Simulation summary

O6 Pb2 Ti1 (P42/mnm, no. 136) | QSGW with the vertex | band gap by QSGW with the vertex: 3.27 eV | least direct gap by QSGW with the vertex: 3.27 eV
potassium stannate (Pnma, no. 62) | QSGW with the vertex | band gap by QSGW with the vertex: 6.12 eV | least direct gap by QSGW with the vertex: 6.12 eV